r²SCAN+rVV10 predicts that isolated Cd atom on substrate-free 1T-PtSe2 single layer with a cross-layer Se vacancy pair on nearest-neighbour top and bottom sites (adsorbed state, 46-atom supercell of the sheet) has a HOMO energy relative to the vacuum level on the atom's side of -5.03 eV and an energy of the lowest unoccupied state referenced to the atom-side vacuum level of -4.70 eV.

r²SCAN+rVV10 gives individual V atom on a free-standing 1H-WSe2 monolayer in which O occupies one Se site of the upper Se plane (adsorbed state reached from the upper face, periodic substrate layer of 81 atoms) a HOMO energy relative to the vacuum level on the atom's side of -3.92 eV and an energy of the lowest unoccupied state referenced to the atom-side vacuum level of -3.65 eV.

HSE06+rVV10 on r²SCAN+rVV10 geometries gives one Sc atom on free-standing monolayer h-BN with a four-atom hole (one N and its three neighbours) whose 6 rim atoms are replaced by O (where it lands, in a periodic sheet of 68 atoms) a HOMO energy relative to the vacuum level on the atom's side of -2.92 eV and an energy of the lowest unoccupied state referenced to the atom-side vacuum level of -1.43 eV.

HSE06+rVV10 on r²SCAN+rVV10 geometries predicts that one Sc atom on free-standing monolayer 1H-WS2 with two neighbouring S vacancies in the upper face (where it lands from above, in a periodic sheet of 79 atoms) has a HOMO energy relative to the vacuum level on the atom's side of -5.29 eV and an energy of the lowest unoccupied state referenced to the atom-side vacuum level of -4.12 eV.

r²SCAN+rVV10 predicts that one Ti atom on free-standing monolayer 1H-MoS2 with one S vacancy in the upper face, at 4% biaxial tension (where it lands from above, in a periodic sheet of 80 atoms) has a HOMO energy relative to the vacuum level on the atom's side of -5.60 eV and an energy of the lowest unoccupied state referenced to the atom-side vacuum level of -4.75 eV.

r²SCAN+rVV10 predicts that Cd single atom + V_Se(top) + V_Se(bottom), same column, in free-standing 1H-MoSe2 monolayer (adsorbed state, 79-atom supercell of the sheet) has a HOMO energy relative to the vacuum level on the atom's side of -5.01 eV and an energy of the lowest unoccupied state referenced to the atom-side vacuum level of -4.35 eV.

r²SCAN+rVV10 predicts that individual Ca atom on a free-standing 1H-MoSe2 membrane with a hole of one Mo atom and the six Se atoms bonded to it (adsorbed state, 74-atom supercell of the sheet) has a HOMO energy relative to the vacuum level on the atom's side of -5.30 eV and an energy of the lowest unoccupied state referenced to the atom-side vacuum level of -5.04 eV.

r²SCAN+rVV10 gives one Zr atom on suspended monolayer 1H-MoS2 where the two S atoms of one column are both exchanged for O (adsorbed state, 81-atom supercell of the sheet) a HOMO energy relative to the vacuum level on the atom's side of -4.32 eV and an energy of the lowest unoccupied state referenced to the atom-side vacuum level of -3.97 eV.

HSE06+rVV10 on r²SCAN+rVV10 geometries predicts that one Sr atom on suspended monolayer 1H-MoS2 where the two S atoms of one column are both exchanged for O (adsorbed state, 81-atom supercell of the sheet) (remark: the spin state depends on the k-mesh) has a HOMO energy relative to the vacuum level on the atom's side of -3.56 eV and an energy of the lowest unoccupied state referenced to the atom-side vacuum level of -3.09 eV.

HSE06+rVV10 on r²SCAN+rVV10 geometries predicts that one Ca atom on suspended monolayer 1H-MoS2 where the two S atoms of one column are both exchanged for O (adsorbed state, 81-atom supercell of the sheet) (remark: the spin state depends on the k-mesh) has a HOMO energy relative to the vacuum level on the atom's side of -3.74 eV and an energy of the lowest unoccupied state referenced to the atom-side vacuum level of -3.29 eV.